Calculated properties

CoNb4C2S4 [P2/m] by r²SCAN → DOS(E_F) 0.27 per eV per atom
SrCo3As2 [P-1] by r²SCAN → average Bader volume per Sr atom 18.7 Å3, average Bader volume per Co atom 12.5 Å3, average Bader volume per As atom 23.4 Å3
Y2Sc2CSb2 [I4/mmm] by r²SCAN → color coordinate L* 64, a* value 2, b* coordinate in CIELAB colour space -7, colour coordinate C* (CIELAB) 7
TiPN3 [Amm2] by r²SCAN → electron effective mass along the b axis 0.56 m_e, m_e* along a 0.70 m_e, electron effective mass along the c axis 17 m_e
Rb2LiPuBr6 [P2_1/c] by r2SCAN+rVV10 → electron effective mass 33.00 m_e
HfZr2Si2 [P4/mbm] by r²SCAN → average QTAIM charge of Hf 0.86 e, average QTAIM charge of Zr 1.25 e, average QTAIM charge of Si -1.67 e
Ba3Rh6PtB2 [R-3m] by r²SCAN → formation energy -0.46 eV per atom
ordered Sn0.875Ge0.125O2 [Immm] by r²SCAN → V_zz(Ge) -3.50 ×10²¹ V/m², asymmetry parameter of the electric field gradient at Ge 0.97, Ge NQCC (absolute value) 16.6 MHz, Ge NQR frequency ν_NQR (highest line) 2.54 MHz